Calculated properties

We ran HSE06-D3(BJ)//r2SCAN+rVV10 with a CCSD(T) cluster correction on the reaction Si-O-H* + SiMe3(NMe2) → Si-O-SiMe3* + HNMe2 (next cycle's ligand exchange; following O-H* + SiCl4 → O-SiCl3* + HCl and then O-SiCl3* + H2O → O-SiCl2(OH)* + HCl and then O-SiCl2(OH)* + H2O → O-SiCl(OH)2* + HCl and then O-SiCl(OH)2* + H2O → O-Si(OH)3* + HCl; the grafted Si is bonded to one O of the surface) on α-cristobalite SiO2(101) with a single-silanol density of 4.9 nm⁻² (1.63 nm² surface cell) (remark: r2SCAN+rVV10 missed its lab check on barriers; a barrierless path may exist) and found that its barrier height ΔE‡ referenced to the adsorbed reactant state is 0.79 eV, its transition-state energy relative to the separated reactants is -0.21 eV and its Ea,rev (from adsorbed products) is 1.14 eV.